Task: estimate the PET-OMat-S (machine-learned potential) result for Nb4C3P (space group R-3m).
Answer: G<sub>H</sub> 113.7 GPa, E<sub>VRH</sub> 293.6 GPa, elastic stiffness constant C<sub>11</sub> 396.8 GPa, elastic stiffness constant C<sub>12</sub> 133.6 GPa, elastic stiffness constant C<sub>13</sub> 177.3 GPa and elastic stiffness constant C<sub>33</sub> 345.5 GPa

Q: What does DFT-HSE06 give for tetragonal Os<sub>2</sub>YGe<sub>2</sub> (space group I4/mmm)?
A: The ΔH<sub>f</sub> is -0.48 eV per atom.

Q: What does DFT-r2SCAN give for CuInSeS (space group C2) (P1 order with 50% unlike pairs)?
A: The D<sub>calc</sub> is 5.236 g cm⁻³, the average distance from each atom to its closest neighbor is 2.397 Å, the unit-cell edge length a is 8.064 Å, the unit-cell parameter b is 11.31 Å, the lattice constant c is 8.051 Å and the lattice angle β of the conventional cell is 90.10 °.

Q: What does SevenNet-l3i5 (machine-learned potential) give for Pb4Nb2O9 (space group P63/m)?
A: The ΔH<sub>f</sub> is -1.80 eV per atom.

Q: What does DFT (LDA) give for rhombohedral Ni<sub>2</sub>ZrCaSb<sub>2</sub> (space group R3m)?
A: The ΔH<sub>f</sub> is -0.72 eV per atom.

Q: What does r²SCANh give for monoclinic potassium tetrachloroplumbate(II) (K<sub>2</sub>PbCl<sub>4</sub>) (space group C2/m) (+1.6% biaxial strain in the (001) plane)?
A: The calculated energy gap is 4.34 eV.

Task: estimate the DFT-HSE06 result for tetragonal ZnCo<sub>2</sub>Lu<sub>3</sub> (space group P4/mmm) (remark: doubtful).
Answer: ΔH<sub>f</sub> -0.40 eV per atom

Task: estimate the DFT-r2SCAN result for W3Mo3Pt2 (space group P-4m2).
Answer: unit-cell edge length a 3.969 Å, lattice constant c 7.891 Å, D<sub>calc</sub> 16.42 g cm⁻³, average distance from each atom to its closest neighbor 2.797 Å, smallest first-neighbour distance of molybdenum 2.796 Å and longest Mo–X distance (X = first-shell neighbor) 2.806 Å

Q: What does MACE-MPA-0 (machine-learned potential) give for Ru3IrCo3 (space group R3m)?
A: The volume is 13.0 Å^3/atom.

Q: What does DFT-HSE06 give for trigonal Au<sub>6</sub>La<sub>2</sub>Si (space group P-3m1)?
A: The calculated energy gap is 0.00 eV.

Q: What does PBEsol+DMFT give for tetragonal Cu<sub>2</sub>SiSe<sub>4</sub> (space group I-42m) (+0.8% biaxial strain in the (110) plane)?
A: The largest paramagnetic-state d-shell local moment at long times is 0.025 Bohr magnetons, the maximum short-time (τ = 0) d-shell moment is 0.434 Bohr magnetons and the m*/m<sub>band</sub> is 1.010.

Q: What does DFT-PBEsol give for ScBiO3 (space group P-3m1)?
A: The reciprocal of the direction-averaged inverse hole effective mass is 0.931 m₀.

Task: estimate the DFT-PBEsol result for monoclinic Cu<sub>5</sub>Co (space group C2/m) (on the lattice of CoNi5).
Answer: average DOS within approximately ±0.2 eV of the Fermi level 0.823 states/eV per atom, spin polarisation of the electronic states near the Fermi level -55.05 % and largest local magnetic moment (spin contribution) 1.029 Bohr magnetons

Measurements on unstrained SnAg3 (Pmmn) find a band gap of 0 eV (a metal, no gap).
Task: estimate the DFT-r2SCAN result for orthorhombic SnAg<sub>3</sub> (+1.5% shear strain between [010] and [001]).
Answer: calculated energy gap 0.00 eV

Task: estimate the DFT-HSE06 result for cubic RhYLiSb (space group F-43m).
Answer: average electron effective mass 0.33 m₀

Q: What does DFT-PBEsol give for hexagonal vanadium monoselenide (VSe) (space group P6<sub>3</sub>/mmc) (+2% biaxial strain in the (0001) plane) (remark: not the ground state)?
A: The average DOS within approximately ±0.2 eV of the Fermi level is 0.812 states/eV per atom, the mean Fermi velocity ⟨v<sub>F</sub>⟩ is 2.260 10⁵ m/s, the spin polarisation of the electronic states near the Fermi level is 44.77 %, the largest local magnetic moment (spin contribution) is 1.864 Bohr magnetons, the strain energy is 3.518 meV/atom and the average in-plane normal stress (+ tensile, − compressive) is 2.159 GPa.